Calculations on manganese cobalt boride (MnCoB) (space group Pmma) with r2SCAN yield a mean atomic volume of 9.3 A^3/atom.